Calculated properties

HSE06 ΔSCF on r2SCAN+rVV10 geometries predicts that an I atom (bonded to 3 Zn of the surface) of reacted SiH2I2 (split into H2ISi (on O) and I (on Zn)) on bare amorphous InGaZnO4 (coverage 0.86 per nm²) (remark: not checked against measurements; one small patch, and a learned potential made the glass; other products may be lower) has an I 3d5/2 core-level shift with respect to Si-bound I in gaseous SiH2I2 of 0.02 eV.
r2SCAN+rVV10 predicts that InEt3 adsorbed on α-cristobalite SiO2(101) with 4.9 single silanols per nm² (molecular adsorption, coverage 0.61 nm⁻²) (remark: this method missed its lab check) has a binding energy to the surface (negative if bound) of -1.04 eV.